| compound | symmetry | case | functional | remark | ¹⁷O isotropic hyperfine coupling constant [MHz] | b(¹⁷O) in A∥ = a + 2b [MHz] |
|---|---|---|---|---|---|---|
| α-quartz silica | P3221 | As–F defect pair (AsSi–FO), charge +1, spin 1/2, about C1 symmetry, nucleus: O with 2 Si at 1.61 to 1.63 Å, 3.13 Å from the atom with the most spin | r2SCAN on HSE06 geometries | this charge is never the stable one; in a test radical the isotropic part was over 25% off the all-electron value | -5.24 | -1.79 |
| o-hafnium oxide | Pca21 | substitutional F on the O site (FO), charge 0, spin 1/2, on the O site with 3 Hf at a mean 2.10 Å, about C1 symmetry, nucleus: O with 3 Hf at 2.03 to 2.17 Å, 2.17 Å from the atom with the most spin | r2SCAN on HSE06 geometries | this charge is never the stable one; the electron may be partly the host's own; in a test radical the isotropic part was over 25% off the all-electron value | -17.3 | -5.53 |